{"compound": "wurtzite GaN", "space_group": "P63mc", "system": "B on Ga's site next to Fe on Ga's site, charge +1, spin 3, about C1 symmetry, nucleus: Ga with 4 N at 1.94 to 1.96 Å, 3.18 Å from the atom with the most spin", "method": "r2SCAN on HSE06 geometries", "remark": "a state with opposed spins is lower; not HSE06's ground state", "nuclear quadrupole coupling constant (NQCC) of gallium-69 [MHz]": 5.77, "spin-up minus spin-down electron count in the atom's Voronoi cell [electrons]": 0.011}
{"compound": "GeAsSe", "space_group": "Pnna", "system": "interstitial Cl", "method": "r2SCAN+rVV10", "remark": "this charge state isn't settled", "nearest-neighbour Cl–Se distance, charge state 0 [angstrom]": 2.80, "nearest-neighbour Cl–Ge distance, charge state -3 [angstrom]": 2.78}